{"formula": "D019 TiCo3", "sg": "P63/mmc", "case": "(10-10) surface, 8.7 Å film", "xc": "r2SCAN", "remark": "doubtful", "DOS near EF (about ±0.2 eV) [states/eV per atom]": 0.950, "spin polarisation of the electronic states near the Fermi level [%]": -60.22, "highest spin moment of any atom [μ_B]": 1.843}
{"formula": "AgCu3", "case": "(110) film, about 8 Å thick ({100} on the underlying cubic axes), with Rh for the outermost Ag", "xc": "PBEsol", "DOS near EF (about ±0.2 eV) [states/eV per atom]": 0.541}
{"formula": "Fe2Y3B2N3(100)", "sg": "I4/mmm, no. 139", "case": "6.8 Å thick", "xc": "HSE06", "DOS near EF (about ±0.2 eV) [states/eV per atom]": 0.097, "spin polarisation of the electronic states near the Fermi level [%]": 47.39, "highest spin moment of any atom [μ_B]": 2.962}
{"formula": "SnPd5Se2", "sg": "I4/mmm, no. 139", "case": "atomically thin sheet, number of layers: 1", "xc": "LDA", "remark": "doubtful", "DOS near EF (about ±0.2 eV) [states/eV per atom]": 0.482}
{"formula": "Ni3Co4Ru(110)", "sg": "Pmm2, no. 25", "case": "10.1 Å thick", "xc": "r2SCAN", "DOS near EF (about ±0.2 eV) [states/eV per atom]": 0.890, "spin polarisation of the electronic states near the Fermi level [%]": -60.17, "highest spin moment of any atom [μ_B]": 2.075}
{"formula": "hexagonal U2N3(0001)", "case": "5.7 Å thick", "xc": "r2SCAN", "DOS near EF (about ±0.2 eV) [states/eV per atom]": 0.980, "spin polarisation of the electronic states near the Fermi level [%]": 100, "highest spin moment of any atom [μ_B]": 1.276}
{"formula": "SrRhBi", "sg": "P21/m", "xc": "r2SCAN", "DOS near EF (about ±0.2 eV) [states/eV per atom]": 0.438}
{"formula": "GaZnSc2(110)", "sg": "Fm-3m, no. 225", "case": "7.0 Å thick", "xc": "WC", "DOS near EF (about ±0.2 eV) [states/eV per atom]": 0.928}
{"formula": "Ta2VRu5", "sg": "Pbam", "case": "(100) surface, 13.3 Å film", "xc": "r²SCAN+SOC", "DOS near EF (about ±0.2 eV) [states/eV per atom]": 0.609}
{"formula": "CuRuCaSi2", "case": "slab cut parallel to the (100) plane, t ≈ 8 Å, outermost Ca atoms replaced with La", "xc": "HSE06", "remark": "doubtful", "DOS near EF (about ±0.2 eV) [states/eV per atom]": 0.318}
{"formula": "9R Li(0001)", "sg": "R-3m, no. 166", "case": "5.0 Å thick", "xc": "BLYP", "DOS near EF (about ±0.2 eV) [states/eV per atom]": 0.553}
{"formula": "NbWS2Te2", "sg": "Cm", "case": "sheet, 2 layers", "xc": "HSEsol", "DOS near EF (about ±0.2 eV) [states/eV per atom]": 0.468}
{"formula": "InAu2Y", "case": "slab cut parallel to the (110) plane, with a thickness of about 7 Å", "xc": "PBEsol", "DOS near EF (about ±0.2 eV) [states/eV per atom]": 0.469}
{"formula": "NiLaSi2", "sg": "R-3m, no. 166", "xc": "LDA", "DOS near EF (about ±0.2 eV) [states/eV per atom]": 0.410, "mean magnitude of the group velocity on the Fermi surface [10⁵ m/s]": 5.293}
{"formula": "BaAg2GaGe", "case": "(100) film, about 9 Å thick (on the ordered crystal's own axes), with Zn for the outermost Ag", "xc": "HSE06", "remark": "doubtful", "DOS near EF (about ±0.2 eV) [states/eV per atom]": 0.450}
{"formula": "NbNi2", "sg": "Cmcm", "case": "(001) surface, 11.0 Å film", "xc": "LDA", "DOS near EF (about ±0.2 eV) [states/eV per atom]": 0.658}
{"formula": "ordered TiIn0.8Ga0.2", "sg": "P4/mmm, no. 123", "xc": "TM", "DOS near EF (about ±0.2 eV) [states/eV per atom]": 0.803}
{"formula": "Cu4PtCo(10-10)", "sg": "P-3m1, no. 164", "case": "6.7 Å thick", "xc": "LDA", "DOS near EF (about ±0.2 eV) [states/eV per atom]": 0.750, "spin polarisation of the electronic states near the Fermi level [%]": -42.05, "highest spin moment of any atom [μ_B]": 1.647}
{"formula": "Zr2CrZn", "sg": "P4/mmm", "case": "(110) surface, 4.6 Å film", "xc": "BEEF-vdW", "DOS near EF (about ±0.2 eV) [states/eV per atom]": 1.085, "spin polarisation of the electronic states near the Fermi level [%]": -19.34, "highest spin moment of any atom [μ_B]": 2.459}
{"formula": "Ru2AuAl3", "sg": "P4/mmm", "case": "(110) surface, 4.3 Å film", "xc": "MS0", "DOS near EF (about ±0.2 eV) [states/eV per atom]": 0.699}
{"formula": "Sn2Al3RhSc3", "case": "slab cut parallel to the (10-10) plane, ca. 12 Å thick, in the ordered crystal's own setting, outermost Sc sites occupied by Lu", "xc": "r2SCAN", "DOS near EF (about ±0.2 eV) [states/eV per atom]": 0.477}
{"formula": "PtLa2Se(11-20)", "sg": "P6_3/mmc, no. 194", "case": "8.2 Å thick", "xc": "vdW-DF2", "DOS near EF (about ±0.2 eV) [states/eV per atom]": 0.512}
{"formula": "CoGe2", "sg": "C2/m, no. 12", "xc": "SOGGA", "DOS near EF (about ±0.2 eV) [states/eV per atom]": 0.491}
{"formula": "PtCoSr2O6(100)", "sg": "I4/m, no. 87", "case": "10.5 Å thick", "xc": "r2SCAN", "DOS near EF (about ±0.2 eV) [states/eV per atom]": 0.308, "spin polarisation of the electronic states near the Fermi level [%]": -44.99, "highest spin moment of any atom [μ_B]": 2.825}
{"formula": "ordered Hf1.5Zr0.5BiP(11-20)", "sg": "P3m1, no. 156", "case": "9.5 Å thick", "xc": "HSE06", "DOS near EF (about ±0.2 eV) [states/eV per atom]": 0.336}
{"formula": "RuSrP(100)", "sg": "P4/nmm, no. 129", "case": "4.0 Å thick", "xc": "r2SCAN", "DOS near EF (about ±0.2 eV) [states/eV per atom]": 0.802}
{"formula": "Zr2Nb", "case": "(100) film, about 8 Å thick, with Mo for the outermost Nb", "xc": "PBEsol", "DOS near EF (about ±0.2 eV) [states/eV per atom]": 1.247}
{"formula": "CoRh3Ru3(11-20)", "sg": "R3m, no. 160", "case": "6.6 Å thick", "xc": "PBEsol", "DOS near EF (about ±0.2 eV) [states/eV per atom]": 1.382, "spin polarisation of the electronic states near the Fermi level [%]": -5.27, "highest spin moment of any atom [μ_B]": 1.946}
{"formula": "Pd6La2P(0001)", "sg": "R-3m, no. 166", "case": "17.0 Å thick", "xc": "PBEsol", "DOS near EF (about ±0.2 eV) [states/eV per atom]": 0.535}
{"formula": "PtRuTa2(100)", "sg": "I4/mmm, no. 139", "case": "6.1 Å thick", "xc": "MS0", "DOS near EF (about ±0.2 eV) [states/eV per atom]": 1.018}
{"formula": "NiPt3Fe4", "sg": "P4/mmm, no. 123", "xc": "PBEsol", "DOS near EF (about ±0.2 eV) [states/eV per atom]": 0.699, "spin polarisation of the electronic states near the Fermi level [%]": -43.32, "VRH shear modulus G [GPa]": 108.8, "isotropic Young's modulus in the Voigt–Reuss–Hill (VRH) scheme [GPa]": 281.3, "elastic tensor component C11 [GPa]": 431.8, "elastic tensor component C12 [GPa]": 81.52}
{"formula": "Ti5Pd", "sg": "P4/mmm", "case": "(110) surface, 8.2 Å film", "xc": "BLYP", "DOS near EF (about ±0.2 eV) [states/eV per atom]": 1.267}